With r²SCAN, we obtain for Al₆HfLi(112) [P4/mmm, tetragonal] a γ_surf of 1.07 J/m^2.